I-42m Cu2ZnGeS4(001) on Cmcm La3TaO7(100)
functional: r2SCAN+rVV10
W_sep: 1.20 J/m²
shortest nearest-neighbour distance across the interface: 1.92 Å
dipole-induced potential shift at the interface: 3.18 eV

Fm-3m TaC(100) on Pmmn CuTe(001)
functional: r2SCAN+rVV10
W_sep: 0.873 J/m²
shortest nearest-neighbour distance across the interface: 3.05 Å
work function of TaC minus that of CuTe: -1.04 eV

GaAs/In0.4375Ga0.5625As0.8125P0.1875 on GaAs(001)
functional: HSE06 + spin-orbit coupling
conduction band offset (In0.4375Ga0.5625As0.8125P0.1875 relative to GaAs): -0.247 eV
valence band offset (GaAs relative to In0.4375Ga0.5625As0.8125P0.1875): -0.0724 eV
calculated band gap of GaAs: 1.30 eV
calculated band gap of In0.4375Ga0.5625As0.8125P0.1875: 0.985 eV

Hf2TiN2 (space group Immm), partner: MgO(001)
functional: r2SCAN+rVV10
work of adhesion W_ad on MgO(001) (r2SCAN+rVV10): 2.20 J/m²

P-6c2 BaTiSi3O9(0001) on P-3m1 La2O3(0001)
functional: r2SCAN+rVV10 with HSE06 band edges
valence band offset (BaTiSi3O9 relative to La2O3): -1.39 eV
conduction band offset (BaTiSi3O9 relative to La2O3): -1.59 eV

Ni6WNb (space group Pmm2)
functional: r²SCAN
shear modulus of elasticity: 96 GPa
modulus of elasticity in tension: 255 GPa

bcc tantalum(100)/cubic cobalt monosilicide (100) interface
functional: r2SCAN+rVV10
W_sep: 4.16 J/m²
shortest nearest-neighbour distance across the interface: 2.27 Å
work function of Ta minus that of CoSi: -0.569 eV

cubic lutetium oxide (100)/orthorhombic ScAlN2(010) [wurtzite (10-10)] interface
functional: r2SCAN+rVV10
W_sep: 1.99 J/m²
shortest nearest-neighbour distance across the interface: 2.00 Å
dipole-induced potential shift at the interface: -0.467 eV

P21/m Zn3Mo2O9(101) on Pnnm PtO2(110), fit 2
functional: r2SCAN+rVV10 with HSE06 band edges
valence band offset (Zn3Mo2O9 relative to PtO2): -0.335 eV
conduction band offset (Zn3Mo2O9 relative to PtO2): 1.96 eV

rhombohedral RbHoSe2(10-11) deposited on cubic silicon(100)
functional: r2SCAN+rVV10 with HSE06 band edges
remark: 4f levels left out
valence band offset (RbHoSe2 relative to Si): -1.12 eV
conduction band offset (RbHoSe2 relative to Si): 0.332 eV

indium monoselenide (0001) [P6_3/mmc] deposited on triclinic Fe3Al2Si3(001)
functional: r2SCAN+rVV10 with HSE06 band edges
valence band offset (InSe relative to Fe3Al2Si3): -0.677 eV
conduction band offset (InSe relative to Fe3Al2Si3): -0.560 eV

strontium stannate/Pb0.5Sr0.5SnO3 heterostructure on SrSnO3(001)
functional: a dielectric-dependent hybrid + spin-orbit coupling
valence band offset (SrSnO3 relative to Pb0.5Sr0.5SnO3): -1.07 eV
calculated band gap of SrSnO3: 4.28 eV
calculated band gap of Pb0.5Sr0.5SnO3: 3.32 eV

wurtz-stannite Cu2CdSiS4(010)/chalcopyrite-type CuPN2(110) interface
functional: r2SCAN+rVV10
W_sep: 0.702 J/m²
shortest nearest-neighbour distance across the interface: 1.96 Å
dipole-induced potential shift at the interface: -0.497 eV

CsCl-type PrHg(100)/cubic cesium lead bromide (100), lattice match 2
functional: r2SCAN+rVV10 with HSE06 band edges
remark: this method failed a lab check: a barrier's change between two metals on one substrate; 4f levels left out
p-type Schottky barrier: 1.69 eV

orthorhombic ScAlN2(110) [wurtzite (10-10)] deposited on orthorhombic beryllium silicon nitride (010)
functional: r2SCAN+rVV10 with HSE06 band edges
valence band offset (ScAlN2 relative to BeSiN2): 1.27 eV
conduction band offset (ScAlN2 relative to BeSiN2): -1.02 eV

F-43m SiC(110) on F-43m ScNiBi(110)
functional: r2SCAN+rVV10
W_sep: 2.58 J/m²
shortest nearest-neighbour distance across the interface: 2.02 Å
dipole-induced potential shift at the interface: 1.08 eV

monoclinic titanium monoxide (001)/pyroxene-type BiGaO3(001) interface
functional: r2SCAN+rVV10
shortest nearest-neighbour distance across the interface: 1.85 Å
dipole-induced potential shift at the interface: -1.21 eV

cubic lanthanum hexaboride (111)/rhombohedral Ba3As2O8(0001) interface
functional: r2SCAN+rVV10
shortest nearest-neighbour distance across the interface: 2.63 Å
dipole-induced potential shift at the interface: 2.03 eV

InSb/In0.5Ga0.5Sb on InSb(001)
functional: HSE06 + spin-orbit coupling
remark: a layer has next to no gap
conduction band offset (In0.5Ga0.5Sb relative to InSb): -0.0913 eV
valence band offset (InSb relative to In0.5Ga0.5Sb): -0.141 eV
calculated band gap of InSb: 0.0771 eV
calculated band gap of In0.5Ga0.5Sb: -0.155 eV

cesium fluorosulfonate (CsSO3F) (space group P2_1/c)
functional: r2SCAN+rVV10
calculated minimum direct energy gap: 6.34 eV

tetragonal Ta2Ni(101)/cubic zirconia(110)
functional: r2SCAN+rVV10 with HSE06 band edges
remark: this method failed a lab check: a barrier's change between two metals on one substrate
n-type Schottky barrier: 0.784 eV
p-type Schottky barrier: 4.21 eV

monoclinic copper germanium selenide (010)/cubic gallium arsenide (110) interface
functional: r2SCAN+rVV10
W_sep: 1.43 J/m²
shortest nearest-neighbour distance across the interface: 2.34 Å
dipole-induced potential shift at the interface: 0.409 eV

Co3InSn2 (space group P-6m2)
functional: r²SCAN
calculated density: 8.51 g/cm^3
E_hull (compound itself excluded from the hull): 59 meV per atom
cohesive energy: 3.79 eV atom⁻¹
DOS at the Fermi level: 0.36 per eV per atom

InP0.3125As0.6875/Cd0.875Mg0.125S0.8125Se0.1875 heterostructure on InP(110)
functional: HSE06 + spin-orbit coupling
remark: this method failed a lab check: barrier for electrons
conduction band offset (Cd0.875Mg0.125S0.8125Se0.1875 relative to InP0.3125As0.6875): 0.139 eV

FeGa3 (space group P42/mnm), (101) surface, no spin
functional: r²SCAN
remark: may be polar
surface energy γ: 1.61 J/m²

cubic Mg3NF3(100) deposited on monoclinic gallium oxide (100)
functional: r2SCAN+rVV10 with HSE06 band edges
valence band offset (Mg3NF3 relative to Ga2O3): 1.53 eV
conduction band offset (Mg3NF3 relative to Ga2O3): 2.85 eV

cubic boron arsenide (110) deposited on β-TeO3(01-12)
functional: r2SCAN+rVV10 with HSE06 band edges
valence band offset (BAs relative to TeO3): 2.60 eV
conduction band offset (BAs relative to TeO3): 1.20 eV

bismuth contact on cadmium sulfide (10-10)
functional: r2SCAN with HSE06 band edges
remark: this method failed a lab check: a barrier's change between two contacts on one III–V crystal; this method failed a lab check: a barrier's change between two nitrides or other such compounds on Si or Ge
n-type Schottky barrier: 0.568 eV
p-type Schottky barrier: 1.60 eV

fcc silver(100)/tetragonal bismuth oxyselenide (101) interface, lattice match 2
functional: r2SCAN+rVV10
shortest nearest-neighbour distance across the interface: 2.55 Å
dipole-induced potential shift at the interface: 0.952 eV

orthorhombic silicon disulfide (010) deposited on tetragonal potassium tetrafluoroaluminate (001)
functional: r2SCAN+rVV10 with HSE06 band edges
valence band offset (SiS2 relative to KAlF4): 1.25 eV
conduction band offset (SiS2 relative to KAlF4): -4.57 eV

Im-3 IrP3(110) on Pm-3m BaZrO3(110), fit 2
functional: r2SCAN+rVV10 with HSE06 band edges
valence band offset (IrP3 relative to BaZrO3): 3.92 eV
conduction band offset (IrP3 relative to BaZrO3): -0.0614 eV

hexagonal Y5Ge3(10-10)/trigonal BaMg2P2(10-11) interface
functional: r2SCAN+rVV10
shortest nearest-neighbour distance across the interface: 2.73 Å
dipole-induced potential shift at the interface: 0.748 eV